Simulation summary

r²SCAN gives NbHfCa2Sb4 (P2/m, #10) a ρ_calc of 6.429 g/cm3, an average nearest-neighbor distance of 2.942 angstrom, a lattice parameter along the a axis of 7.144 angstrom, a unit-cell edge length b of 4.107 angstrom, a unit cell dimension c of 7.752 angstrom and a conventional-cell β of 107.8 deg.
GGA-PBEsol predicts that ZnBa2SbO6 (Fm-3m, #225) (remark: doubtful) has an intrinsic resistivity at 300 K of 94 micro-ohm cm.